Computed values

- monoclinic GdMoO4Cl (C2/m), (001) surface, Cl termination above Gd, 2 O, O and Mo, from the bulk band edges: r²SCAN ionisation energy 8.72 eV
- monoclinic Bi2AsS2 (C2/m), (20-3) surface, S termination above S and As, from the bulk band edges: HSE06 ionisation energy 5.30 eV